Computed values

* antiparallel bilayer of MgCl2 on H-MoTe2 midway between AbA BaC and AbA CbA stacking, stacking listed bottom to top, anions in uppercase, layers strained to a common in-plane lattice constant: rev-vdW-DF2 (remark: not checked against measurements; sensitive to the choice of valence shells) energy relative to AbA BaC stacking 12.33 meV per unit cell, interlayer spacing between the facing atomic planes 3.517 Å
* antiparallel bilayer of HfS2 on H-MoTe2 midway between AbA BaC and AbA CbA stacking, stacking listed bottom to top, anions in uppercase, layers strained to a common in-plane lattice constant: HSE06-D3(BJ) on r²SCAN+rVV10 geometries (remark: not checked against measurements; sensitive to the layer spacing, which this method didn't relax) energy relative to AbA BaC stacking 17.34 meV per unit cell
* antiparallel bilayer of CdI2-type ZnCl2 on H-MoTe2 midway between AbA BaC and AbA CbA stacking, stacking listed bottom to top, anions in uppercase, layers strained to a common in-plane lattice constant: r²SCAN+rVV10 (remark: not checked against measurements) energy relative to AbA BaC stacking 14.07 meV per unit cell, interlayer spacing between the facing atomic planes 3.537 Å, electrostatic potential step (vacuum above minus below) 121.6 mV
* bilayer of PtSSe (S-Pt-Se from the bottom) on H-MoTe2 in AbA CbA stacking, stacking listed bottom to top, anions in uppercase, layers strained to a common in-plane lattice constant: r²SCAN+rVV10 (remark: not checked against measurements) energy relative to AbA BaC stacking 7.86 meV per unit cell, interlayer spacing between the facing atomic planes 3.158 Å, electrostatic potential step (vacuum above minus below) 337.3 mV, interlayer shear mode of rigid layers 15.9 cm-1, interlayer breathing mode of rigid layers 22.7 cm-1, electron transfer from the lower layer to the upper 12.14 ×10¹² cm⁻²